DFT results

[rev-vdW-DF2] BaAgAsTe3 (P21/m, #11) (remark: doubtful: it includes the strain energy of another functional's geometry): formation energy from the elements = -0.59 eV/atom
[HSE06 hybrid DFT] Zr3NbC2N2 (P-6m2) (remark: doubtful: it includes the strain energy of another functional's geometry): formation energy from the elements = -1.27 eV/atom
[SevenNet-0 (machine-learned potential)] Y2Ni2Te (P-6m2, #187): formation energy from the elements = -0.82 eV/atom
[SCAN+rVV10] Pb2HgS3 (C2/m, #12) (remark: doubtful: it includes the strain energy of another functional's geometry): formation energy from the elements = -0.44 eV/atom
[rev-vdW-DF2] AuGaS2 (Cc) (remark: doubtful: it includes the strain energy of another functional's geometry): formation energy from the elements = -0.48 eV/atom
[HSE06 hybrid DFT] 6H-barium ruthenate (P63/mmc, #194) (remark: doubtful: it includes the strain energy of another functional's geometry): formation energy from the elements = -1.75 eV/atom
[PET-MAD-S 1.6 (machine-learned potential)] V3C (Cmcm, #63): formation energy from the elements = -0.39 eV/atom
[r2SCAN meta-GGA] RuRhAlSi (F-43m, #216): formation energy from the elements = -0.85 eV/atom
[r2SCAN meta-GGA] K2PbSeTe (P21/m): formation energy from the elements = -1.01 eV/atom
[DFT (PBEsol)] BaInGe (P3m1, #156): formation energy from the elements = -0.51 eV/atom
[HSE06 hybrid DFT] rubidium manganese bromide (RbMnBr3) (P63/mmc, #194) (remark: not the ground state): formation energy from the elements = -1.62 eV/atom
[r2SCAN+SOC] Ta2PdS6 (C2/m, #12) (remark: doubtful: it includes the strain energy of another functional's geometry): formation energy from the elements = -0.99 eV/atom
[N12] Cs2Zn3Cd5P2As4 (Fmm2): formation energy from the elements = -0.18 eV/atom
[TM] BiSbTe3 (Pmn21, #31) (remark: doubtful: it includes the strain energy of another functional's geometry): formation energy from the elements = -0.16 eV/atom
[MACE-MPA-0 (machine-learned potential)] Nb2PdAl3 (P63/mmc, #194): formation energy from the elements = -0.58 eV/atom
[SCAN] La3Ga5SnO14 (P321, #150) (remark: doubtful: it includes the strain energy of another functional's geometry): formation energy from the elements = -2.70 eV/atom
[HSE06 hybrid DFT] CsBeF3 (P212121, #19) (remark: doubtful: it includes the strain energy of another functional's geometry): formation energy from the elements = -3.28 eV/atom
[r2SCAN meta-GGA] In10AlGaP12 (Cm): formation energy from the elements = -0.40 eV/atom
[MACE-MPA-0 (machine-learned potential)] Pd3PtSi4 (Pm, #6): formation energy from the elements = -0.59 eV/atom
[r2SCAN meta-GGA] Sr3Au2Sn3Pb (Cm) (remark: doubtful: this method may have relaxed the cell to another structure than the given one): formation energy from the elements = -0.68 eV/atom
[PET-OMAD-S (machine-learned potential)] ordered Li2BaAs1.5P0.5 (Amm2, #38): formation energy from the elements = -0.87 eV/atom
[r2SCAN meta-GGA] Fe6InGaB (P-6, #174): formation energy from the elements = -0.02 eV/atom
[HSE06 hybrid DFT] Ti5WRu6 (Immm): formation energy from the elements = -0.79 eV/atom
[TPSS] AlGaGe2O7 (Cc, #9) (remark: doubtful: it includes the strain energy of another functional's geometry): formation energy from the elements = -1.98 eV/atom